calcium iridium silicide (Ca₂Ir₃Si) (space group #166), neutral Ir vacancy, 24-atom simulation cell, with respect to the elemental phases; PBEsol; energy of formation 1.39 eV
SrCaZn2O4 (space group Pmn21); DD-r²SCANH; computed energy gap 4.74 eV
TiTaO4 (space group Cmm2), Sn substituting for Ti (site 2 of 3), 1 in 6; PBEsol; DOS near E_F (about ±0.4 eV) 0.411 states/eV per atom; spin polarization near the Fermi level 29.11 %; net μ_spin per cell 3.326 Bohr magnetons; largest local spin magnetic moment μ_spin 0.573 Bohr magnetons
cesium bismuth fluoride (Cs₂BiF₆) (space group #164); LDA (remark: doubtful: it includes the strain energy of another functional's geometry); ΔE_f -2.54 eV atom⁻¹